DFT results

Task: estimate the optB86b-vdW result for SnP2S (Pmn21).
Answer: density 4.15 g/cm³ and energy above competing phases 59 meV/atom

Task: estimate the r²SCAN result for WOs (Pm-3m) (spin-unpolarized).
Answer: density 20.50 g/cm³, cohesive energy 7.60 eV/atom and states at Fermi level 1.34 per eV per atom

Q: What does r²SCAN give for La4Mg2PdZn3 (Immm)?
A: The density is 5.69 g/cm³, the energy above competing phases is 32 meV/atom, the cohesive energy is 3.15 eV/atom and the states at Fermi level is 0.90 per eV per atom.

Q: What does PBE give for CrO2Cl2 (Fmm2)?
A: The density is 1.57 g/cm³, the energy above competing phases is -61 meV/atom and the cohesive energy is 3.93 eV/atom.

Task: estimate the r2SCAN+U result for FeAlMoO4 (Imma).
Answer: density 5.27 g/cm³ and energy above competing phases 13 meV/atom

Q: What does PBE give for Cs2LuCl5 (Cmcm)?
A: The density is 3.27 g/cm³, the energy above competing phases is 8 meV/atom and the cohesive energy is 3.81 eV/atom.

Task: estimate the r²SCAN result for MoPt3 (Pmmm).
Answer: density 18.63 g/cm³, energy above competing phases 46 meV/atom, cohesive energy 5.94 eV/atom and states at Fermi level 0.66 per eV per atom

Task: estimate the r2SCAN+U result for CrMoO4 (Pnc2).
Answer: density 5.58 g/cm³

Task: estimate the r²SCAN result for Mg6WMoO12 (R-3).
Answer: density 4.72 g/cm³, energy above competing phases 47 meV/atom and cohesive energy 5.58 eV/atom

Task: estimate the r2SCAN+rVV10 result for Mg3FeO4(OH) (P-3m1).
Answer: density 3.64 g/cm³, energy above competing phases 56 meV/atom and cohesive energy 5.07 eV/atom

Task: estimate the r2SCAN+U result for BeCrO2 (P42/mmc).
Answer: density 4.25 g/cm³

Q: What does r²SCAN give for LaAu2 (P6/mmm)?
A: The density is 12.14 g/cm³, the cohesive energy is 4.48 eV/atom and the states at Fermi level is 0.72 per eV per atom.

Q: What does r²SCAN give for ZrMoRu2 (Fm-3m)?
A: The density is 10.08 g/cm³, the energy above competing phases is 271 meV/atom, the cohesive energy is 6.08 eV/atom and the states at Fermi level is 1.32 per eV per atom.

Q: What does PBE give for Li2AgIn (F-43m)?
A: The density is 5.47 g/cm³, the energy above competing phases is -34 meV/atom, the cohesive energy is 2.31 eV/atom and the states at Fermi level is 0.33 per eV per atom.

Q: What does r2SCAN+rVV10 give for MnNi2P2 (I4/mmm)?
A: The density is 6.17 g/cm³, the cohesive energy is 4.54 eV/atom and the states at Fermi level is 0.336 per eV per atom.

Q: What does r²SCAN give for Dy3Au4Si4 (Immm)?
A: The density is 10.72 g/cm³ and the states at Fermi level is 0.319 per eV per atom.

Q: What does r²SCAN give for Pr2Fe3Co6Si9 (Cmmm)?
A: The density is 6.66 g/cm³, the energy above competing phases is 42 meV/atom and the states at Fermi level is 0.27 per eV per atom.

Q: What does r²SCAN give for Li2CuCr2O8 (P-1)?
A: The density is 3.36 g/cm³, the energy above competing phases is 9 meV/atom and the cohesive energy is 4.63 eV/atom.

Q: What does PBE give for MgThO3 (Pnma)?
A: The density is 8.02 g/cm³, the energy above competing phases is 128 meV/atom and the cohesive energy is 6.70 eV/atom.

Q: What does PBE give for SrCaPt2 (Cmcm)?
A: The density is 8.55 g/cm³, the energy above competing phases is 81 meV/atom, the cohesive energy is 4.42 eV/atom and the states at Fermi level is 0.34 per eV per atom.

Q: What does r²SCAN give for Li3Fe3Sb2O12 (P1)?
A: The density is 5.00 g/cm³, the energy above competing phases is 62 meV/atom and the cohesive energy is 4.57 eV/atom.

Task: estimate the r²SCAN result for LaYSe2 (R-3m).
Answer: density 6.14 g/cm³, energy above competing phases -6 meV/atom, cohesive energy 5.41 eV/atom and states at Fermi level 0.53 per eV per atom

Task: estimate the r²SCAN result for Ra9Pr4W11O48 (P1) (no spin).
Answer: density 7.30 g/cm³

Task: estimate the r²SCAN result for Sc3RuC4 (Immm).
Answer: density 5.12 g/cm³, energy above competing phases -93 meV/atom, cohesive energy 6.69 eV/atom and states at Fermi level 0.32 per eV per atom